Computed values

* Cu1 Sb1 Te1 in C2/c: PBEsol K_0 42 GPa
* ordered MgPbP0.5As1.5 in C2: PET-OMAD-S (machine-learned potential) Hill shear modulus 17.16 GPa, E_VRH 45.63 GPa, largest normal-mode wavenumber at the simulation cell's Brillouin-zone center 335.2 cm^-1, Hill-averaged Poisson ratio 0.329, longitudinal sound velocity v_l (polycrystalline) 3.573 km/s, aggregate shear-wave velocity V_S 1.803 km/s